Formula  Symmetry  Theory  Mean longitudinal optical phonon energy [meV]
GaPOS3  P1  DFT-r2SCAN  46
ordered CuAlSe0.5S1.5  C2  DFT-r2SCAN  50
Sr4BiAsO  I4mm  r²SCAN+rVV10 and r²SCAN  23
CdAlSbTe  R3m  r²SCAN+rVV10 and r²SCAN  25
GeRuSe  Pmn2_1  DFT-r2SCAN  30
BaZrWO6  P-31c  DFT-r2SCAN  61
CuC2N3  Cmcm  r²SCAN+rVV10 and r²SCAN  31
CaYAgTe2Se  Cmcm  r²SCAN+rVV10 and r²SCAN  23
CN  Pnnm  DFT-r2SCAN  136
HfSnO4  I4_1md  DFT-r2SCAN  73
CaAl2P2  P6_3/mmc  DFT-r2SCAN  44
ordered Sb2Se0.75S2.25  P-1  r²SCAN+rVV10 and r²SCAN  24